Simulation summary

r2SCAN+U predicts that Ba2ThPuO6 (C2/m) has a size of the spin moment per plutonium atom with spin-orbit interaction included of 3.40 μB and a net spin moment μ_S from a spin-orbit calculation of 3.84 μB per formula unit.
r²SCAN predicts that UOs2Zn20 (Fd-3m) has a size of the spin moment per uranium atom with spin-orbit interaction included of 2.11 μB.
r²SCAN predicts that UPdGe (Pnma) has a size of the spin moment per uranium atom with spin-orbit interaction included of 2.20 μB.
r2SCAN+rVV10 predicts that CsCdNpTe3 (Cmcm) has a size of the spin moment per neptunium atom with spin-orbit interaction included of 3.73 μB and a net spin moment μ_S from a spin-orbit calculation of 3.88 μB per formula unit.
r²SCAN gives UCoAl (P-62m) a size of the spin moment per uranium atom with spin-orbit interaction included of 1.58 μB and a net spin moment μ_S from a spin-orbit calculation of 1.50 μB per formula unit.
r²SCAN predicts that Hf2Cr3Mn (C2/m) has a size of the spin moment per chromium atom with spin-orbit interaction included of 2.47 μB, a size of the spin moment per manganese atom with spin-orbit interaction included of 2.91 μB and a net spin moment μ_S from a spin-orbit calculation of 0.06 μB per formula unit.
r2SCAN+rVV10 predicts that K2CeSnSe4 (P2/m) has a size of the spin moment per cerium atom with spin-orbit interaction included of 0.00 μB.
r2SCAN+U+rVV10 gives KNiIrBr6 (P312) a size of the spin moment per nickel atom with spin-orbit interaction included of 1.63 μB and a net spin moment μ_S from a spin-orbit calculation of 2.00 μB per formula unit.